Calculated properties

Q: What does RPA@r²SCAN give for AuCu7 [P-6m2]?
A: The mixing energy relative to Cu and Au in the P63/mmc structure is -20.93 meV/atom.

Task: estimate the r²SCAN result for Cu3Au5 [Amm2] (remark: doubtful).
Answer: mixing energy relative to Cu and Au in the P63/mmc structure -24.53 meV/atom